r2SCAN shifted to the HSE06 gap + spin-orbit coupling gives CsRb3Au4 (space group R-3m) a n⊥c (λ = 589 nm) of 3.25 and a n (E ∥ c, λ = 589 nm) of 3.24. r2SCAN shifted to the HSE06 gap predicts that SrCuCr2O8 (space group No. 2) has an index of refraction at 589 nm for light polarized 36° from the c-axis of 2.15, a n (λ = 589 nm, E at 53° to a) of 2.23 and a refractive index at 589 nm in a direction 22° from the b axis of 2.28.